formula & space group & theory & remark & result \\
\hline
BeCd$_2$MgTe$_4$ & Cm & DFT-PBEsol & - & bulk modulus B$_0$ 43 GPa \\
Ca$_4$Co & Pm$\bar{3}$m & r2SCAN+rVV10 & - & density of states N(E) averaged over approximately E$_F$ ± 0.4 eV 0.774 states/eV per atom \\
AsCs$_5$CuSb & R3m & PET-MAD-S 1.6 (machine-learned potential) & without LO-TO splitting & ω$_{max}$(Γ) 251 1/cm \\
KPSn & P3m1 & DFT-r2SCAN & - & ρ 3.507 g/cc; mean nearest-neighbor separation 2.828 Å; lattice parameter a 4.000 Å; c-axis lattice parameter 6.451 Å; mean distance between the potassium site and the 3 closest atoms 3.214 Å \\